DFT results

Formula; System; Functional; Remark; Energy of substitutional H relative to the lowest-energy H configuration there [eV]; Energy of interstitial H above the most favourable H configuration there [eV]
grain boundary diffusion of H in bcc W along the Σ5(210)[001] symmetric tilt boundary; -; r²SCAN; this method missed its lab check; 0.50; 0.00
H diffusing along the Al(111)/TiN(111) CSL interface (Ti termination); matched at 13:12 surface cells, rotated by 16.1°, TiN strained by -1.7% and -1.7%; r²SCAN; "this method missed its lab check; an idealized interface"; 0.57; 0.00